Calculated properties

According to HSE06 + SOC, hole carriers in ordered In$_{0.5}$GaAl$_{0.5}$O$_{3}$ (space group C2/c, #15) has a Seebeck coefficient at 600 K (doping 1e+18 per cm³) of 753 μV/K, a Seebeck coefficient at 600 K (doping 1e+19 per cm³) of 555 μV/K, a Seebeck coefficient at 600 K (doping 1e+20 per cm³) of 356 μV/K and a Seebeck coefficient at 600 K (doping 1e+21 per cm³) of 159 μV/K. According to r2SCAN + SOC, electrons in BiCuSF2 (space group Cmcm) has a Seebeck coefficient at 600 K (doping 1e+18 per cm³) of -531 μV/K, a Seebeck coefficient at 600 K (doping 1e+19 per cm³) of -335 μV/K, a Seebeck coefficient at 600 K (doping 1e+20 per cm³) of -158 μV/K and a Seebeck coefficient at 600 K (doping 1e+21 per cm³) of -71 μV/K. At the r2SCAN + SOC level, electron carriers in AgCuZnSiTe$_{4}$ (space group I$\bar{4}$, #82) (remark: The undoped crystal's own electrons and holes change the coefficient by 10 μV/K or more up to 10¹⁸ per cm³ at 600 K and up to 10¹⁹ at 900 K, and the second set's often at heavier doping and lower temperature too. Those values hang on the gap, and on giving electrons and holes the same relaxation time. r2SCAN usually makes a gap too narrow. HSE06 gives these bands a gap of 0.79 eV) shows a Seebeck coefficient at 600 K (doping 1e+18 per cm³) of -311 μV/K, a Seebeck coefficient at 600 K (doping 1e+19 per cm³) of -278 μV/K, a Seebeck coefficient at 600 K (doping 1e+20 per cm³) of -123 μV/K and a Seebeck coefficient at 600 K (doping 1e+21 per cm³) of -56 μV/K. At the HSE06 + SOC level, hole carriers in AgCd$_{2}$GaTe$_{4}$ (silver cadmium gallium telluride) (space group I$\bar{4}$2m, #121) shows a Seebeck coefficient at 600 K (doping 1e+18 per cm³) of 554 μV/K, a Seebeck coefficient at 600 K (doping 1e+19 per cm³) of 358 μV/K, a Seebeck coefficient at 600 K (doping 1e+20 per cm³) of 178 μV/K and a Seebeck coefficient at 600 K (doping 1e+21 per cm³) of 61 μV/K.